Ga2ScN3 (P63mc), neutral F interstitial, 48-atom cell / LDA (remark: doubtful) / net spin moment of the cell: 0.000 μB / largest spin moment on one atom: 0.000 μB
aluminum thiophosphate (AlPS$_4$) (P222, No. 16), F at the S position ($\mathrm{F_{S}}$) (site 2 of 2), 1/16 substitution / PBE+D3(BJ) / net spin moment of the cell: 1 μB / largest spin moment on one atom: 0.228 μB
silica (SiO$_2$) (I4/mcm, No. 140), Sb at the Si position ($\mathrm{Sb_{Si}}$), 1/8 substitution / mBJ / net spin moment of the cell: 1 μB / largest spin moment on one atom: 0.311 μB
Y$_2$Sc$_3$AlN$_6$ (P3m1, No. 156), neutral Y vacancy ($\mathrm{V_{Y}}$) (site 2 of 2), 36-atom host supercell / LDA (remark: doubtful: the moment doesn't fit the electron count, so bands are partly filled on this k-mesh) / net spin moment of the cell: 1.721 μB / largest spin moment on one atom: 0.188 μB
Na$_3$LiS$_4$ (P3m1, No. 156), N at the S position ($\mathrm{N_{S}}$) (site 4 of 8), 12.5% N substitution / GGA-PBEsol / net spin moment of the cell: 1 μB / largest spin moment on one atom: 0.446 μB
Y$_2$GeSiO$_7$ (Cm, No. 8), Cl at the O position ($\mathrm{Cl_{O}}$) (site 1 of 5), 1/21 substitution / GGA-PBE / net spin moment of the cell: 1 μB / largest spin moment on one atom: 0.128 μB
calcite-type gallium borate, neutral Ga vacancy ($\mathrm{V_{Ga}}$), 40-atom host supercell / LDA / net spin moment of the cell: 3 μB / largest spin moment on one atom: 0.337 μB
AlBN$_2$ (P3m1, No. 156), neutral B vacancy ($\mathrm{V_{B}}$), -1.6% biaxial strain in the (0001) plane, 36-atom supercell / GGA-PBEsol / net spin moment of the cell: 1.021 μB / largest spin moment on one atom: 0.160 μB